Calculated properties

compound  space group  system  method  remark  result
Mo3WS8  Imm2  -  GFN1-xTB (tight binding)  doubtful: it relaxed to a cell whose proportions differ from the given one's by over 8%  lowest zone-center optical phonon frequency (negative if imaginary) 21.58 cm^-1
W4SSe6Te  Cm  -  PET-OMat-S+D3(BJ) (machine-learned potential)  -  lowest zone-center optical phonon frequency (negative if imaginary) 21.42 cm^-1
Al3AsSb2  Imm2  (001) biaxial strain, ε = -3%  PBE  -  lowest zone-center optical phonon frequency (negative if imaginary) 60.96 cm^-1
SnSi7C8  Pm  -  PBE  -  lowest zone-center optical phonon frequency (negative if imaginary) 120.8 cm^-1; mean high-frequency relative permittivity 7.510; orientationally averaged refractive index in the long-wavelength limit 2.740